hybrid DFT (HSE06) predicts that the Mg₈AuAl₂(001) surface [Immm] (14.3 Å thick layer) has a calculated energy band gap of 0.00 eV.
PET-MAD-S 1.6 (machine-learned potential) gives Cd₂Hg₂ZnSe₅ [I4̄m2] a C44 of 25.10 GPa and a Hill-averaged Poisson ratio of 0.342.
r2SCAN+rVV10 predicts that a Zn dopant on a Cu site (Zn_Cu) in Hf₄CuGaC₂ [P6̄m2] (1 of 4 replaced) has a mean density of states in a window of roughly ±0.4 eV centred on EF of 0.450 states/eV per atom.
DFT (r2SCAN) gives a neutral Y vacancy (site 3 of 3) in Y5HfN6 [C2/m] (36-atom cell, from the pure elements) a defect formation energy of 5.14 eV.
DFT (r2SCAN) gives a Lu dopant on a Ta site (Lu_Ta) (6-fold site) in epsilon-tantalum nitride [P6̄2m] (1 of 18 replaced) a unit-cell parameter a of 5.219 Å, a unit cell dimension c of 2.922 Å, an average nearest-neighbor distance at the 6-coordinate dopant site of 2.246 Å and a per-atom volume change ΔV/V0 of 1.126 %.
optB88-vdW predicts that Ir₃Cu₂ [R3̄m] has a calculated energy band gap of 0.00 eV.
DFT (PBEsol) predicts that the Cd₂SnSiP₄(100) surface [I4̄] (11.5 Å thick layer) has a VBM depth below vacuum of 5.05 eV.
SevenNet-0 (machine-learned potential) predicts that scheelite-type RbO₄I has a formation energy per atom of -0.78 eV atom⁻¹.
PBEsol+U gives GdCo₂B₂ [I4/mmm] a mean density of states in a window of roughly ±0.2 eV centred on EF of 0.343 states/eV per atom, a near-EF spin polarization of 2.80 % and a maximum atom-resolved spin moment of 6.918 Bohr magnetons.
hybrid DFT (HSE06) predicts that SrHOI [C2/m] has a calculated widest gap in the density of states around EF of 4.871 eV and a calculated E_LUMO − E_HOMO of 4.871 eV.
rev-vdW-DF2 predicts that a sheet of Ge6SnTe8 [R-3] (2 layers) has a cleaving energy of 0.39 J/m2.
DD-RSH-CAM predicts that an Au dopant on a B site (Au_B) in low-pressure magnesium boron nitride (1 of 6 replaced) has a calculated widest gap in the density of states around EF of 1.744 eV, a calculated E_LUMO − E_HOMO of 1.689 eV, a total magnetic moment per cell of 2 Bohr magnetons and a maximum atom-resolved spin moment of 0.562 Bohr magnetons.
hybrid DFT (HSE06) predicts that the (001) surface of Ca3CrN3 [Cmcm] (7.5 Å film) has a VBM depth below vacuum of 3.39 eV.
rVV10 gives a neutral Sn interstitial in Hf4SnSe10 [C2/m] (30-atom cell, from the pure elements) a defect formation energy of -0.09 eV.
DFT (r2SCAN) predicts that CdIn₂SnAsP₃ [Cm] has a volume of 26.3 Å³/atom.
DFT (r2SCAN) predicts that a Lu dopant on a Ba site (Lu_Ba) in BaCa₂ZnSe₄ [Cmcm] (16.7% Lu doping) has a unit-cell parameter a of 4.218 Å, a unit cell dimension b of 14.09 Å, a unit cell dimension c of 14.51 Å, an average nearest-neighbor distance at the 6-coordinate dopant site of 2.986 Å and a per-atom volume change ΔV/V0 of -1.621 %.
hybrid DFT (HSE06) predicts that a neutral H interstitial in Ge2OF4 [Cc] (28-atom cell, from the pure elements) (remark: doubtful: it includes the strain energy of another functional's geometry) has a defect formation energy of 0.83 eV.
PET-OMAD-S (machine-learned potential) predicts that the (101̄0) surface plane of Cu₅Si (pentacopper silicide) [P6̄2m] (11.4 Å thick layer) has an E_surf of 1.74 J/m2.
MS-B86bl predicts that TiVN [P2₁/c] has a mean density of states in a window of roughly ±0.4 eV centred on EF of 0.550 states/eV per atom.
DFT (PBEsol) predicts that a neutral vacant In site (Va_In) (next to 1 In and 3 Te) in a sheet of ordered InTe₀.₅S₀.₅ (36-site supercell) has a calculated widest gap in the density of states around EF of 0.525 eV and a calculated E_LUMO − E_HOMO of 0.000 eV.
hybrid DFT (HSE06) gives CoAlO₄ [Cmmm] a magnetic moment per atom of 0.33 Bohr magnetons per atom.
vdW-DF3-opt1 predicts that Pt2Cu3 [C2/m] has a mean density of states in a window of roughly ±0.4 eV centred on EF of 0.613 states/eV per atom.
DFT (r2SCAN) predicts that a Sn dopant on an As site (Sn_As) (next to 4 Ga) in In₂Ga₃As₂Sb₃ [Cm] (1 of 6 replaced) has a calculated E_LUMO − E_HOMO of 0.000 eV.
hybrid DFT (HSE06) gives the (10-11) surface of Pt4Ag [R-3m] (9.5 Å film) (remark: doubtful: it includes the strain energy of another functional's geometry) an E_surf of 1.76 J/m2.